Simulation summary

At the LAK level, HfTiW2O8 (space group P1, #1) (remark: doubtful: it includes the strain energy of another functional's geometry) shows a formation energy from the elements of -2.67 eV atom⁻¹.